First-principles data

With HSE06 with spin–orbit coupling, we obtain for PtSe$_{4}$ (P2$_{1}$/c, No. 14) an undoped Seebeck coefficient along the third-best conducting direction at room temperature of -14 uV/K, an undoped Seebeck coefficient along the third-best conducting direction at 600 K of -43 uV/K and an undoped Seebeck coefficient along the third-best conducting direction at 900 K of -67 uV/K.